Computed values

Formula	System	Functional	Remark	Result
S in place of one Mo atom in the top plane of the Mo(111) surface	-	BEEF-vdW on rescaled rev-vdW-DF2 geometries	the same calculation in rev-vdW-DF2 missed its lab check on pure metals	substitution energy (S taken from gaseous H2S minus H2, Mo returned to solid Mo) -2.06 eV; segregation energy (from the like site 5.2 Å deep, negative if this site is favored) -3.70 eV
Sn atom occupying an Ta site in amorphous Ta₄₀W₃₅Si₂₅	average over sites	r²SCAN	not checked against measurements; a learned potential made the glass; only 2 sites gave a value	substitution energy (against bulk Sn and bulk Ta) 2.01 eV
Sc in place of one Ni atom 3.3 Å below the Ni/Si-terminated NiSi(010) surface	axes b < a < c	RPBE on rescaled rev-vdW-DF2 geometries	the same calculation in rev-vdW-DF2 missed its lab check on pure metals; metastable, as a structure with a displaced host atom lies over 1 eV lower	substitution energy (Sc taken from solid Sc, Ni returned to ferromagnetic solid Ni) 1.73 eV; segregation energy (from the like site 5.0 Å deep, negative if this site is favored) -0.20 eV
Rh_Ti defect 1.3 Å beneath the Al-terminated (110) surface of Al₃Ti	-	BEEF-vdW on rescaled rev-vdW-DF2 geometries	the same calculation in rev-vdW-DF2 missed its lab check on pure metals	substitution energy (Rh taken from solid Rh, Ti returned to solid Ti) -0.46 eV; segregation energy (from the like site 4.0 Å deep, negative if this site is favored) 0.10 eV
Be atom occupying an W site in amorphous WSi₂	average over sites	RPBE on r2SCAN geometries	not checked against measurements; a learned potential made the glass	substitution energy (against bulk Be and bulk W) 1.07 eV
P atom occupying an Ru site in amorphous Ru₈₀P₂₀	average over sites	r²SCAN	not checked against measurements; a learned potential made the glass	substitution energy (against bulk P and bulk Ru) -0.86 eV
Au atom occupying an Ti site in amorphous Ti₃₈B₂₅N₃₇	average over sites	r²SCAN	not checked against measurements; a learned potential made the glass	substitution energy (against bulk Au and bulk Ti) 4.06 eV
Rh substituting for one Si atom in the top layer of the Co/Si-terminated CoSi(100) surface	-	r2SCAN+rVV10 on rescaled rev-vdW-DF2 geometries	the same calculation in rev-vdW-DF2 missed its lab check on pure metals; the slab may have a lower magnetic state; the clean slab may be magnetic	substitution energy (Rh taken from solid Rh, Si returned to solid Si) 1.89 eV
Hf atom occupying an Ta site in amorphous Ta₅₀C₂₅N₂₅	average over sites	RPBE on r2SCAN geometries	not checked against measurements; a learned potential made the glass	substitution energy (against bulk Hf and bulk Ta) -0.50 eV
single substitutional Sc impurity in the surface plane of Ru(10-10)	-	RPBE on rescaled rev-vdW-DF2 geometries	the same calculation in rev-vdW-DF2 missed its lab check on pure metals	substitution energy (Sc taken from solid Sc, Ru returned to solid Ru) -1.75 eV; segregation energy (from the like site 4.6 Å deep, negative if this site is favored) -1.52 eV
Sc incorporated at one Si lattice site lying 2.1 Å under the mixed Ru/Si termination of CsCl-type RuSi(110)	-	RPBE on rescaled rev-vdW-DF2 geometries	the same calculation in rev-vdW-DF2 missed its lab check on pure metals	substitution energy (Sc taken from solid Sc, Si returned to solid Si) -0.50 eV; segregation energy (from the like site 4.2 Å deep, negative if this site is favored) 0.09 eV
Pd_Ta defect 4.2 Å beneath the Si-terminated (10-12) surface of TaSi₂	-	BEEF-vdW on rescaled rev-vdW-DF2 geometries	the same calculation in rev-vdW-DF2 missed its lab check on pure metals	substitution energy (Pd taken from solid Pd, Ta returned to solid Ta) 1.96 eV
Au atom occupying an Mo site in amorphous Mo₂C	average over sites	PBEsol on r2SCAN geometries	not checked against measurements; a learned potential made the glass	substitution energy (against bulk Au and bulk Mo) 1.25 eV
H in place of one Ni atom 1.4 Å below the Al-terminated NiAl(100) surface	H sits at the side of the vacancy, whose formation is included	RPBE on rescaled rev-vdW-DF2 geometries	the same calculation in rev-vdW-DF2 missed its lab check on pure metals; the clean slab may be magnetic; metastable, as the impurity lies lower away from the site	substitution energy (H taken from gaseous ½ H2, Ni returned to ferromagnetic solid Ni) 1.42 eV
In atom occupying an Ta site in amorphous Ta₄N	average over sites	RPBE on r2SCAN geometries	not checked against measurements; a learned potential made the glass	substitution energy (against bulk In and bulk Ta) 1.69 eV
Zn atom occupying an W site in amorphous Ni₅₅W₄₅	average over sites	RPBE on r2SCAN geometries	not checked against measurements; a learned potential made the glass; only 1 site gave a value	substitution energy (against bulk Zn and bulk W) 0.41 eV
substitutional Pd on the Ta site 0.6 Å below the N-terminated ε-TaN(10-11) surface	-	RPBE on rescaled rev-vdW-DF2 geometries	the same calculation in rev-vdW-DF2 missed its lab check on pure metals	substitution energy (Pd taken from solid Pd, Ta returned to solid Ta) 1.37 eV
H in place of one Rh atom in the top plane of the Rh(100) surface	H sits at the side of the vacancy, whose formation is included	BEEF-vdW on rescaled rev-vdW-DF2 geometries	the same calculation in rev-vdW-DF2 missed its lab check on pure metals; metastable, as the impurity lies lower away from the site	substitution energy (H taken from gaseous ½ H2, Rh returned to solid Rh) 0.65 eV; segregation energy (from the like site 3.7 Å deep, negative if this site is favored) -1.25 eV
Ir-substituted CoAl(110) (one Al replaced in the terminating Al/Co plane)	-	RPBE on rescaled rev-vdW-DF2 geometries	the same calculation in rev-vdW-DF2 missed its lab check on pure metals	substitution energy (Ir taken from solid Ir, Al returned to solid Al) 1.50 eV; segregation energy (from the like site 4.1 Å deep, negative if this site is favored) -0.66 eV
Nb substituting for one Si atom at a depth of 1.9 Å in Si-terminated PtSi(011)	c > a > b cell setting	r2SCAN+rVV10 on rescaled rev-vdW-DF2 geometries	the same calculation in rev-vdW-DF2 missed its lab check on pure metals	substitution energy (Nb taken from solid Nb, Si returned to solid Si) 1.81 eV; segregation energy (from the like site 5.1 Å deep, negative if this site is favored) -0.12 eV
Mn_Cu defect 1.8 Å below the Cu(100) surface	-	r2SCAN+rVV10 on rescaled rev-vdW-DF2 geometries	the same calculation in rev-vdW-DF2 missed its lab check on pure metals	substitution energy (Mn taken from a free Mn atom, Cu returned to solid Cu) -3.41 eV; segregation energy (from the like site 5.4 Å deep, negative if this site is favored) -0.05 eV
S_Si defect 2.1 Å beneath the Sc-terminated (010) surface of ScSi	lattice parameters c < a < b	r2SCAN+rVV10 on rescaled rev-vdW-DF2 geometries	the same calculation in rev-vdW-DF2 missed its lab check on pure metals; run without spin, though it may be magnetic	substitution energy (S taken from gaseous H2S minus H2, Si returned to solid Si) -0.90 eV
one Nb atom filling a single Si vacancy in the top atomic layer of the Si-terminated (021) facet of ZrSi₂	lattice parameters c < a < b	RPBE on rescaled rev-vdW-DF2 geometries	the same calculation in rev-vdW-DF2 missed its lab check on pure metals	substitution energy (Nb taken from solid Nb, Si returned to solid Si) 2.28 eV; segregation energy (from the like site 5.6 Å deep, negative if this site is favored) 0.67 eV
Ni in place of one Ti atom 0.8 Å below the Si/Ti-terminated TiSi(210) surface	axes b < c < a	r2SCAN+rVV10 on rescaled rev-vdW-DF2 geometries	the same calculation in rev-vdW-DF2 missed its lab check on pure metals	substitution energy (Ni taken from ferromagnetic solid Ni, Ti returned to solid Ti) 1.69 eV; segregation energy (from the like site 5.1 Å deep, negative if this site is favored) -0.73 eV
Y atom occupying an Nb site in amorphous NbN	average over sites	PBEsol on r2SCAN geometries	not checked against measurements; a learned potential made the glass	substitution energy (against bulk Y and bulk Nb) -0.52 eV
B atom occupying an Ti site in amorphous Ti₄₇N₃₃O₂₀	average over sites	PBEsol on r2SCAN geometries	not checked against measurements; a learned potential made the glass	substitution energy (against bulk B and bulk Ti) 3.08 eV
Zn on Ni's site in amorphous Ni50Zr50	mean over sites	r²SCAN	not checked against measurements; a learned potential made the glass; only 2 sites gave a value	substitution energy (against bulk Zn and bulk Ni) 0.63 eV
Pd atom occupying an Ta site in amorphous Cu₅₀Ta₅₀	average over sites	r²SCAN	not checked against measurements; a learned potential made the glass; only 2 sites gave a value	substitution energy (against bulk Pd and bulk Ta) -0.35 eV
Ag in place of one Si atom in the top plane of the Si-terminated hexagonal MoSi2(10-11) surface	-	RPBE on rescaled rev-vdW-DF2 geometries	the same calculation in rev-vdW-DF2 missed its lab check on pure metals	substitution energy (Ag taken from solid Ag, Si returned to solid Si) 0.89 eV; segregation energy (from the like site 4.5 Å deep, negative if this site is favored) -1.70 eV
Nb_Ir defect 1.8 Å below the Ir(100) surface	-	rev-vdW-DF2	this method missed its lab check on pure metals; the real surface reconstructs, unlike this one	substitution energy (Nb taken from solid Nb, Ir returned to solid Ir) -2.26 eV; segregation energy (from the like site 3.8 Å deep, negative if this site is favored) -0.50 eV
H in place of one Si atom in the top plane of the Si-terminated C49-TiSi2(021) surface	axes a < c < b, H sits at the side of the vacancy, whose formation is included	BEEF-vdW on rescaled rev-vdW-DF2 geometries	the same calculation in rev-vdW-DF2 missed its lab check on pure metals; the real surface would probably be partly covered by its own adatoms	substitution energy (H taken from gaseous ½ H2, Si returned to solid Si) 0.09 eV; segregation energy (from the like site 5.4 Å deep, negative if this site is favored) -1.56 eV
La on Zr's site in amorphous Ru50Zr50	mean over sites	RPBE on r2SCAN geometries	not checked against measurements; a learned potential made the glass; only 1 site gave a value	substitution energy (against bulk La and bulk Zr) 1.09 eV